Computed values

[ωB97M-V//ωB97X-D3(BJ)] gas-phase dissociative electron attachment e⁻ + MgCl(NHtBu) → Mg(NHtBu) + Cl⁻ (remark: not checked against measurements): thermochemical threshold energy at 0 K = 1.39 eV